bare Mo(110) versus bare amorphous Al2O3, initial uptake of MoCl5 after the inhibitor aniline (100 Pa; a layer with a one-molecule gap in each cell wherever it stays), precursor at 10 Pa by transition-state theory on rev-vdW-DF2//r²SCAN+rVV10 (no better than guessing on published processes) (remark: this method missed its lab check on sticking probabilities; first steps on ideal surfaces, not a film's selectivity; one patch of a glass that a learned potential made; the limits are for a further step that takes 1 s or no time; this approach missed its lab check on selectivity; uptake on Mo(110) may be too high; uptake on bare Al2O3 may be too high) -> lower limit of log10 of the uptake rate on Mo(110) over that on bare Al2O3 (550 °C) 0.0, upper limit of log10 of the uptake rate on Mo(110) over that on bare Al2O3 (550 °C) 1.1